Cr2As (Fm-3m) by PET-OMat-S (machine-learned potential) (remark: not the ground state) => enthalpy of formation 0.24 eV per atom
Ba2Mg6Si2Ge (Cm, monoclinic) by r²SCAN => enthalpy of formation -0.32 eV per atom